Calculated properties

cesium lead bromide CsPbBr3 (Cmcm) by hybrid DFT (HSE06) -> calculated least direct gap 3.58 eV
strontium yttrium bismuth oxide Sr2YBiO6 (Fm-3m) by hybrid DFT (HSE06) -> calculated least direct gap 4.06 eV
LiZnSb (P4/nmm) by hybrid DFT (HSE06) -> calculated least direct gap 0.29 eV
sodium titanium fluoride Na2TiF6 (P321) by hybrid DFT (HSE06) -> calculated least direct gap 7.25 eV
Li2MgSiS4 (Pmn21) by hybrid DFT (HSE06) -> calculated least direct gap 4.49 eV
Na2SiO3 (Cmc21) by hybrid DFT (HSE06) -> calculated least direct gap 5.99 eV, density 2.62 g/cm³, energy above competing phases -46 meV/atom [lab value: density 2.614 g/cm³]
ScOBr (C2/m) by hybrid DFT (HSE06) -> calculated least direct gap 4.90 eV
zinc beryllium telluride Zn3BeTe4 (P-43m) by hybrid DFT (HSE06) -> calculated least direct gap 2.81 eV
K3CoF6 (Fm-3m) by hybrid DFT (HSE06) -> calculated least direct gap 5.53 eV
Sr2ScSbO6 (Fm-3m) by hybrid DFT (HSE06) -> calculated least direct gap 5.82 eV
Cu2MgSnS4 (Pmn21) by hybrid DFT (HSE06) -> calculated least direct gap 1.54 eV [lab value: Cu2MgSnS4 (I-42m): band gap 1.6 eV]
intermetallic K4BeBi2 (R-3m) by hybrid DFT (HSE06) -> calculated least direct gap 1.11 eV